Computed values

When the titanium niobium oxide TiNb3O4 (P-3m1) is calculated with r2SCAN, the enthalpy of formation is -1.87 eV atom⁻¹.
We ran r2SCAN on the barium hafnium titanium nitride BaHf2TiN4 (R-3m) and found that its total magnetic moment per atom is 0.04 Bohr magnetons per atom.
We ran r2SCAN on LiY3Zn4 (Im-3m) and found that its K0 is 58 GPa.
We ran r2SCAN on a (010)-oriented surface of rubidium indium oxide RbInO2 (Pbca) and found that its surface energy σ is 0.92 J/m2.
When the sodium titanium oxide Na2Ti5O10 (P2/m) is calculated with r2SCAN, the shear modulus is 65 GPa and the Young's modulus (Y) is 167 GPa.
When B1 Li1 S2 (Pna21) is calculated with r2SCAN, the K0 is 72 GPa.
When the barium beryllium aluminum oxide Ba2Be2Al2O7 (P312) is calculated with HSE06, the calculated minimum direct energy gap is 5.77 eV.
We ran r2SCAN+rVV10 on a neutral O vacancy in Ba2BiAlO6 (Fm-3m) (O-rich) and found that its ΔEf is 1.68 eV.
When Cd2BeTe3 (Cmc21) (carriers: electrons) is calculated with HSE06, the minimum vertical separation between the two lowest conduction bands near the CBM (HSE06, up to 5 eV) is 0.09 eV.
When CsCl-type ThTe is calculated with r2SCAN+rVV10, the volumetric mass density is 10.50 g/cc, the energy relative to competing phases is -93 meV/atom, the crystal binding energy relative to isolated atoms is 5.71 eV atom⁻¹ and the DOS at the Fermi level is 0.42 per eV per atom. As measured, it has a density of 10.65 g/cm³ (CsCl type, X-ray density).
We ran r2SCAN+rVV10 on In2 O5 Si1 (P-1) and found that its volumetric mass density is 5.78 g/cc, its energy relative to competing phases is 28 meV/atom and its crystal binding energy relative to isolated atoms is 5.37 eV atom⁻¹.
When LiNi4Co4Ga3O16 (P-4m2) is calculated with r2SCAN, the calculated band gap is 0.00 eV.
When a neutral Ca vacancy in Tl2CaTe2 (P-3m1) is calculated with r2SCAN+rVV10, the M_tot(with vacancy) − M_tot(pristine) is 0.00 Bohr magnetons.
When TiSnSeS2 (Pnma) is calculated with r2SCAN+rVV10, the volume per atom is 22.4 Å^3/atom.
We ran r2SCAN on HfTi2Ga intermetallic (P-3m1) and found that its enthalpy of formation is -0.30 eV atom⁻¹.
We ran r2SCAN+rVV10 on the calcium tin nitride CaSnN2 (Pna21) and found that its shear modulus is 34 GPa and its Young's modulus (Y) is 93 GPa.